DFT results

Sc4ZrAu (No. 123)
functional: PET-OMat-S (machine-learned potential)
isotropic shear modulus μ (Hill approximation): 26.73 GPa
Hill-averaged Young's modulus: 70.75 GPa
C11: 103.5 GPa
C12: 42.06 GPa
C13: 57.85 GPa
C33: 80.37 GPa

Fe5Zn (P4/mmm)
functional: PET-OMat-S (machine-learned potential)
isotropic shear modulus μ (Hill approximation): 51.02 GPa
Hill-averaged Young's modulus: 132.8 GPa
C11: 138.3 GPa
C12: 94.33 GPa
C13: 99.04 GPa
C33: 142.8 GPa

Sc2PtCoGa4 (No. 38)
functional: MACE-MPA-0 (machine-learned potential)
isotropic shear modulus μ (Hill approximation): 49.12 GPa
Hill-averaged Young's modulus: 128.7 GPa
Hill-averaged Poisson ratio: 0.310
polycrystalline longitudinal elastic wave velocity v_l: 4.748 km s⁻¹
transverse elastic wave velocity in the polycrystal: 2.491 km s⁻¹
elastic-constant Debye temperature T_D: 326.9 K

Nb3Ge2 (No. 127)
functional: PET-OMat-S (machine-learned potential)
isotropic shear modulus μ (Hill approximation): 62.60 GPa
Hill-averaged Young's modulus: 167.7 GPa
C11: 226.2 GPa
C12: 182.6 GPa
C13: 127.1 GPa
C33: 243.7 GPa

ordered Ti3Te0.5S0.5 (No. 6)
functional: PET-OMat-S (machine-learned potential)
isotropic shear modulus μ (Hill approximation): 43.79 GPa
Hill-averaged Young's modulus: 116.8 GPa
highest Γ-point phonon frequency of the simulation cell: 348.8 cm⁻¹
relative energy vs. the Amm2 ordering with 0% heteroatomic pairs: 0.381 meV atom⁻¹
Hill-averaged Poisson ratio: 0.333
polycrystalline longitudinal elastic wave velocity v_l: 5.647 km s⁻¹

Ba2SnBi2 (No. 36)
functional: PET-OMat-S (machine-learned potential)
isotropic shear modulus μ (Hill approximation): 10.46 GPa
Hill-averaged Young's modulus: 27.13 GPa
Hill-averaged Poisson ratio: 0.297
polycrystalline longitudinal elastic wave velocity v_l: 2.371 km s⁻¹
transverse elastic wave velocity in the polycrystal: 1.274 km s⁻¹
elastic-constant Debye temperature T_D: 122.0 K

CuInNiSn2 (No. 156)
functional: MACE-MPA-0 (machine-learned potential)
isotropic shear modulus μ (Hill approximation): 5.02 GPa
Hill-averaged Young's modulus: 14.69 GPa
C11: 82.20 GPa
C12: 63.40 GPa
C13: 61.82 GPa
C33: 73.98 GPa

TaVSi (No. 129)
functional: SevenNet-0 (machine-learned potential)
isotropic shear modulus μ (Hill approximation): 30.72 GPa
Hill-averaged Young's modulus: 87.52 GPa
C11: 195.0 GPa
C12: 194.1 GPa
C13: 170.9 GPa
C33: 295.6 GPa

Co2PtPd (P4/nmm)
functional: EAM (force field)
isotropic shear modulus μ (Hill approximation): 60.96 GPa
Hill-averaged Young's modulus: 166.2 GPa
C11: 311.9 GPa
C12: 140.7 GPa
C13: 182.4 GPa
C33: 211.5 GPa

Pd4AuNiSn4 (No. 6)
functional: MACE-MPA-0 (machine-learned potential)
isotropic shear modulus μ (Hill approximation): 25.33 GPa
Hill-averaged Young's modulus: 70.03 GPa
Hill-averaged Poisson ratio: 0.382
polycrystalline longitudinal elastic wave velocity v_l: 3.652 km s⁻¹
transverse elastic wave velocity in the polycrystal: 1.595 km s⁻¹
elastic-constant Debye temperature T_D: 200.0 K

Hf2SiGe (Pmc21)
functional: PET-OMat-S (machine-learned potential)
isotropic shear modulus μ (Hill approximation): 75.64 GPa
Hill-averaged Young's modulus: 191.9 GPa
Hill-averaged Poisson ratio: 0.269
polycrystalline longitudinal elastic wave velocity v_l: 4.736 km s⁻¹
transverse elastic wave velocity in the polycrystal: 2.663 km s⁻¹
elastic-constant Debye temperature T_D: 337.8 K

Mn6CoAl (No. 123)
functional: SevenNet-l3i5 (machine-learned potential)
isotropic shear modulus μ (Hill approximation): 64.32 GPa
Hill-averaged Young's modulus: 162.4 GPa
C11: 142.1 GPa
C12: 81.12 GPa
C13: 105.8 GPa
C33: 184.5 GPa

Rb3KZn2Pb2 (Pm), on the lattice of Rb3KCd2Pb2
functional: PET-OMAD-S (machine-learned potential)
isotropic shear modulus μ (Hill approximation): 4.58 GPa
Hill-averaged Young's modulus: 11.57 GPa
Hill-averaged Poisson ratio: 0.264
polycrystalline longitudinal elastic wave velocity v_l: 1.822 km s⁻¹
transverse elastic wave velocity in the polycrystal: 1.032 km s⁻¹
elastic-constant Debye temperature T_D: 99.42 K

TaNi7 (I4/mmm)
functional: EAM (force field)
isotropic shear modulus μ (Hill approximation): 88.41 GPa
Hill-averaged Young's modulus: 230.6 GPa
C11: 279.9 GPa
C12: 168.3 GPa
C13: 154.7 GPa
C33: 253.5 GPa

Sc2ZrTiCo4 (No. 123)
functional: MACE-MPA-0 (machine-learned potential)
isotropic shear modulus μ (Hill approximation): 51.14 GPa
Hill-averaged Young's modulus: 136.5 GPa
C11: 200.2 GPa
C12: 109.7 GPa
C13: 99.48 GPa
C33: 216.1 GPa

Li3AgCl4 (No. 160)
functional: PET-MAD-S 1.6+D3(BJ) (machine-learned potential)
isotropic shear modulus μ (Hill approximation): 6.06 GPa
Hill-averaged Young's modulus: 16.94 GPa
C11: 35.43 GPa
C12: 21.37 GPa
C13: 21.44 GPa
C33: 51.70 GPa

Cu2BiMnSe4 (No. 121)
functional: MACE-MPA-0 (machine-learned potential)
isotropic shear modulus μ (Hill approximation): 7.02 GPa
Hill-averaged Young's modulus: 19.99 GPa
C11: 52.29 GPa
C12: 38.97 GPa
C13: 38.73 GPa
C33: 56.72 GPa

beta-zirconium nitride bromide
functional: r²SCAN+D3(BJ)
isotropic shear modulus μ (Hill approximation): 25.26 GPa
Hill-averaged Young's modulus: 65.60 GPa
C11: 173.4 GPa
C12: 73.04 GPa
C13: 15.94 GPa

Ag3Rh3Ir6Al4 (No. 8)
functional: MACE-MPA-0 (machine-learned potential)
isotropic shear modulus μ (Hill approximation): 65.98 GPa
Hill-averaged Young's modulus: 177.9 GPa
Hill-averaged Poisson ratio: 0.348
polycrystalline longitudinal elastic wave velocity v_l: 4.620 km s⁻¹
transverse elastic wave velocity in the polycrystal: 2.229 km s⁻¹
elastic-constant Debye temperature T_D: 303.8 K

FrKNaBi (No. 164), on the lattice of FrKNaSb
functional: PET-MAD-S 1.6 (machine-learned potential)
isotropic shear modulus μ (Hill approximation): 9.03 GPa
Hill-averaged Young's modulus: 21.59 GPa
C11: 28.44 GPa
C12: 8.08 GPa
C13: 3.98 GPa
C33: 20.14 GPa

Ca3Ag2Sn (No. 123)
functional: DFT-HSE06
remark: doubtful
isotropic shear modulus μ (Hill approximation): 20.75 GPa
C11: 58.77 GPa
C12: 22.05 GPa
C33: 56.02 GPa
Hill-averaged Poisson ratio: 0.265
polycrystalline longitudinal elastic wave velocity v_l: 3.721 km s⁻¹

ScRh (No. 123)
functional: PET-OMat-S (machine-learned potential)
isotropic shear modulus μ (Hill approximation): 66.39 GPa
Hill-averaged Young's modulus: 171.2 GPa
Hill-averaged Poisson ratio: 0.289
polycrystalline longitudinal elastic wave velocity v_l: 5.546 km s⁻¹
transverse elastic wave velocity in the polycrystal: 3.022 km s⁻¹
elastic-constant Debye temperature T_D: 391.1 K
measured: ScRh (CsCl type, Pm-3m): Debye temperature = 409 K (calorimetric, extrapolated to 0 K)

AuGe4P2 (No. 12)
functional: SevenNet-0 (machine-learned potential)
isotropic shear modulus μ (Hill approximation): 15.04 GPa
Hill-averaged Young's modulus: 41.70 GPa
Hill-averaged Poisson ratio: 0.387
polycrystalline longitudinal elastic wave velocity v_l: 3.532 km s⁻¹
transverse elastic wave velocity in the polycrystal: 1.518 km s⁻¹
elastic-constant Debye temperature T_D: 188.2 K

ordered K0.2Na0.8I (No. 71)
functional: PET-OMat-S (machine-learned potential)
isotropic shear modulus μ (Hill approximation): 7.46 GPa
Hill-averaged Young's modulus: 18.91 GPa
Hill-averaged Poisson ratio: 0.267
polycrystalline longitudinal elastic wave velocity v_l: 2.620 km s⁻¹
transverse elastic wave velocity in the polycrystal: 1.478 km s⁻¹
elastic-constant Debye temperature T_D: 146.6 K